With PBE0-D3(BJ)//ωB97X-D3(BJ), we obtain for the PH₃⁺ + GaCl₂ + 2e⁻ fragmentation channel of gas-phase GaCl₂(PH₃) under electron impact (remark: not checked against measurements) a thermochemical reaction threshold ΔE(0 K) of 10.23 eV. Calculations on the gas-phase dissociative ionization e⁻ + MoCpCl(CO) → MoCpCl⁺ + CO + 2 e⁻ with PBE0-D3(BJ)//ωB97X-D3(BJ) (remark: not checked against measurements) yield a thermochemical reaction threshold ΔE(0 K) of 8.06 eV.